Calculated properties

[DFT (r2SCAN)] InSe (space group I4/mcm), under uniaxial strain of -2% in the [001] direction: unit-cell parameter a = 8.196 Å, lattice parameter c = 6.686 Å, theoretical density = 5.732 g/cm3, avg. NN distance rNN = 2.796 Å, smallest first-neighbour distance of indium = 2.614 Å, longest In–X distance (X = first-shell neighbor) = 3.461 Å; vs experimental value: unstrained InSe (phase not stated): density = 5.55 g/cm³